DFT results

Crystal & Symmetry & Theory & Specific surface energy [J m-2] \\
\hline
(01-11)-oriented Cu18HgP18Sr17 surface & P-3m1, no. 164 & r²SCAN & 0.91 \\